According to r²SCAN, Si-site As (next to 5 Hf, 3 Pd and 1 Si) in Hf2PdSi2 (C2/m) (1 of 12 replaced) has a density of states within about 0.4 eV of the Fermi energy of 0.395 states/eV per atom.
At the r2SCAN+D3(BJ)-ATM+SOC level, Zn-site Ag in CaScZn4 (F-43m) (1 of 16 replaced) shows a density of states within about 0.4 eV of the Fermi energy of 0.491 states/eV per atom.